First-principles data

compound & space group & theory & K$_{0}$ [GPa] \\
\hline
SnTiZr & No. 189 & MACE-MPA-0 (machine-learned potential) & 110 \\
Fe2Pd2NiPt5 & P1 & EAM (force field) & 242 \\
Al$_{4}$FeMnMo$_{6}$C$_{4}$ & No. 8 & PET-OMat-S (machine-learned potential) & 177 \\
Cu2Ga4P2Se3S & C2 & DFT-r2SCAN & 78 \\